DFT results

crystal	system	theory	remark	Fermi energy, from the orthorhombic Hf0.5Zr0.5O2 VBM, at which charge states +2 and 0 are equally stable [eV]
missing oxygen atom near the interface of o-Hf0.5Zr0.5O2(100) on a-SiO2	1.9 Å into the amorphous SiO2 from interface 1, at a site bonded to 2 Si	TASK	one site in one model; the defect moves or rebonds away from this site; a nearby site is lower; a lower state of another sort isn't counted; not converged with the cell's size; the same calculation in HSE06 missed its lab check	2.00